Q: What does PBEsol give for CrNbN2 (P4/mmm) (+0.8% uniaxial strain along [001])?
A: The DOS within ~0.2 eV of EF is 0.456 states/eV per atom, the mean Fermi speed is 5.989 10⁵ m/s, the spin polarization near EF is 4.29 %, the maximum atom-resolved spin moment is 2.137 Bohr magnetons, the strain energy Es is 1.268 meV atom⁻¹ and the uniaxial stress (+ tensile, − compressive) is 5.068 GPa.

Task: estimate the PBE result for Ti4ZnPbC2 (No. 187).
Answer: DOS within ~0.2 eV of EF 0.486 states/eV per atom

Task: estimate the revPBE result for CuInO2 (No. 99).
Answer: DOS within ~0.2 eV of EF 0.367 states/eV per atom and mean Fermi speed 4.902 10⁵ m/s

Task: estimate the PBEsol result for Mn3InO6 (R3) (remark: not the ground state).
Answer: DOS within ~0.2 eV of EF 0.324 states/eV per atom, spin polarization near EF 90.81 % and maximum atom-resolved spin moment 3.840 Bohr magnetons

Q: What does LDA give for IrMo2Al (P4/mmm)?
A: The DOS within ~0.2 eV of EF is 0.719 states/eV per atom and the mean Fermi speed is 2.770 10⁵ m/s.

Q: What does RPBE give for TiAl (No. 187) (at 4 GPa)?
A: The DOS within ~0.2 eV of EF is 1.256 states/eV per atom and the mean Fermi speed is 2.931 10⁵ m/s.

Q: What does r2SCAN give for SrFe2ZrO6 (No. 123) (at 6 GPa) (remark: doubtful: the run may have ended in a false, metastable or unconverged electronic or spin state)?
A: The DOS within ~0.2 eV of EF is 0.398 states/eV per atom, the spin polarization near EF is -49.71 % and the maximum atom-resolved spin moment is 2.056 Bohr magnetons.

Q: What does r2SCAN give for MgAl3 (No. 65) (+3% biaxial strain in the (001) plane)?
A: The DOS within ~0.2 eV of EF is 0.373 states/eV per atom and the avg. in-plane stress (+ = tension) is 2.805 GPa.

Q: What does optB88-vdW give for L12 Pt3Sn?
A: The DOS within ~0.2 eV of EF is 0.292 states/eV per atom, the mean Fermi speed is 2.947 10⁵ m/s, the Voigt–Reuss–Hill shear modulus is 58.39 GPa, the Hill-averaged Young's modulus is 159.5 GPa, the elastic stiffness c11 is 257.9 GPa and the elastic stiffness c12 is 169.1 GPa.

Q: What does LDA give for MoPtSe4 (No. 187)?
A: The DOS within ~0.2 eV of EF is 0.559 states/eV per atom.

Task: estimate the r²SCAN+rVV10 result for β-Cr2N (P-31m).
Answer: DOS within ~0.2 eV of EF 0.954 states/eV per atom

Q: What does r2SCAN give for bcc Fe?
A: The DOS within ~0.2 eV of EF is 0.752 states/eV per atom, the mean Fermi speed is 4.432 10⁵ m/s, the spin polarization near EF is -67.53 % and the maximum atom-resolved spin moment is 2.715 Bohr magnetons.
In the lab, it shows an ordered moment of 2.2 μB (for Fe, polarized neutron diffraction).

Task: estimate the PBEsol result for rutile VO2 (remark: doubtful).
Answer: DOS within ~0.2 eV of EF 0.506 states/eV per atom and maximum atom-resolved spin moment 0.800 Bohr magnetons

Q: What does PBE give for SnSiS (No. 129) (at 6 GPa)?
A: The DOS within ~0.2 eV of EF is 0.222 states/eV per atom.

Task: estimate the RPBE+SOC result for MnP-type NiGe (+1% biaxial strain in the (001) plane).
Answer: DOS within ~0.2 eV of EF 0.285 states/eV per atom

Task: estimate the PBE result for HfAgGe (No. 189) (at 2 GPa).
Answer: DOS within ~0.2 eV of EF 0.620 states/eV per atom

Task: estimate the r²SCAN+rVV10 result for Sr2TiNbO6 (No. 87) (-3% biaxial strain in the (001) plane).
Answer: DOS within ~0.2 eV of EF 0.217 states/eV per atom

Task: estimate the TPSS result for Ba2RuTaO6 (No. 225).
Answer: DOS within ~0.2 eV of EF 0.315 states/eV per atom

Q: What does PBEsol give for Hf4CrN5 (I4/m) (-2% biaxial strain in the (001) plane)?
A: The DOS within ~0.2 eV of EF is 0.336 states/eV per atom, the spin polarization near EF is 2.87 %, the maximum atom-resolved spin moment is 1.875 Bohr magnetons and the avg. in-plane stress (+ = tension) is -15.83 GPa.

Q: What does r2SCAN give for HfTiSi2 (Cmmm)?
A: The DOS within ~0.2 eV of EF is 0.448 states/eV per atom.

Task: estimate the PW91 result for Pb3Si2C3 (Amm2).
Answer: DOS within ~0.2 eV of EF 0.420 states/eV per atom

Task: estimate the r2SCAN result for MnPtCoPd (No. 99) (on the lattice of MnFeCoPd).
Answer: DOS within ~0.2 eV of EF 0.806 states/eV per atom, mean Fermi speed 2.760 10⁵ m/s, spin polarization near EF -69.44 % and maximum atom-resolved spin moment 3.815 Bohr magnetons

Q: What does PBE give for an isolated sheet of LaTe3 (-0.5% biaxial strain in its plane) (remark: doubtful)?
A: The DOS within ~0.2 eV of EF is 0.225 states/eV per atom.

Task: estimate the rSCAN result for a sheet of NbSSe.
Answer: DOS within ~0.2 eV of EF 0.917 states/eV per atom

Q: What does PBEsol give for LaPtAl3 (I4mm)?
A: The DOS within ~0.2 eV of EF is 0.503 states/eV per atom.

Q: What does r2SCAN give for WN (P63/mmc)?
A: The DOS within ~0.2 eV of EF is 0.288 states/eV per atom.

Task: estimate the r2SCAN result for Ag3Al5 (No. 123) (+1% biaxial strain in the (001) plane).
Answer: DOS within ~0.2 eV of EF 0.326 states/eV per atom, strain energy Es 2.086 meV atom⁻¹ and avg. in-plane stress (+ = tension) 1.972 GPa

Task: estimate the LDA result for ScZnGe (No. 189).
Answer: DOS within ~0.2 eV of EF 0.790 states/eV per atom

Q: What does r2SCAN give for SrAl2Si2 (No. 164) (+2% uniaxial strain along [0001])?
A: The DOS within ~0.2 eV of EF is 0.075 states/eV per atom, the strain energy Es is 2.838 meV atom⁻¹ and the uniaxial stress (+ tensile, − compressive) is 2.117 GPa.

Q: What does PBEsol give for ScPdSn (No. 216) (on the lattice of ThPdSn)?
A: The DOS within ~0.2 eV of EF is 1.047 states/eV per atom and the mean Fermi speed is 3.096 10⁵ m/s.

Q: What does revPBE give for LiIn (No. 123)?
A: The DOS within ~0.2 eV of EF is 0.325 states/eV per atom and the mean Fermi speed is 11.58 10⁵ m/s.

Q: What does rVV10 give for ordered Si0.5Ge0.25Sn0.25 (No. 156)?
A: The DOS within ~0.2 eV of EF is 0.121 states/eV per atom.